Simulation summary

CrB-type TaB(111)/trigonal Ge<sub>2</sub>As<sub>2</sub>Te<sub>5</sub>(0001) junction / r2SCAN+rVV10 (remark: this method failed a lab check: work of separation) / ideal work of separation: 1.45 J/m²
P63/mmc AuSn(10-11) on F-43m GaAs(110) / r2SCAN+rVV10 / minimum atom–atom distance between film and substrate: 2.49 Å / interface dipole barrier: -0.07 eV
β-Al0.25Ga1.75O3/β-AlIn0.25Ga0.75O3 on β-Al0.25Ga1.75O3(010) / a dielectric-dependent hybrid + spin-orbit coupling / conduction band offset ΔE<sub>c</sub> (positive if lower in the first layer): 0.357 eV / computed bandgap of the first layer: 5.310 eV / computed bandgap of the second layer: 5.795 eV
vertical antimonene/SnS heterostructure of monolayers / HSE06 with r2SCAN's spin-orbit shift / computed bandgap of the bottom layer: 2.126 eV / computed bandgap of the top layer: 1.466 eV